According to HISS, H_i near the Al2O3/GaAs(001) interface with As termination (8.8 Å into the GaAs from interface 1, the upper As-terminated (001) face of GaAs against Al2O3, bonded to 1 As + 1 Ga at charge +1, bonded to 1 Ga at charge -1) (remark: one site in one model; shallow levels aren't counted) has a q(EF = E_VBM), GaAs of 1 e and a thermodynamically stable charge state at EF = E_CBM in GaAs of -1 e. At the HISS level, oxygen vacancy near the HfO2/GaAs(110) interface (in amorphous HfO2, 3.2 Å from interface 1, where the upper (110) face of GaAs meets HfO2, with 4 bonds to Hf) (remark: one site in one model; shallow levels aren't counted; a lower structure may be missing) shows a q(EF = E_VBM), GaAs of 2 e and a thermodynamically stable charge state at EF = E_CBM in GaAs of 0.00 e.